the product complex of the gas-phase protolysis Ru(acac)3 + HI → Ru(acac)2I + Hacac (doublet; Hacac: acetylacetone (enol), acac: acetylacetonate) was studied in PW6B95-D3(BJ)//ωB97X-D3(BJ) (remark: not checked against measurements), where its ΔH(298 K) relative to separated reactants equals -56.1 kJ mol⁻¹.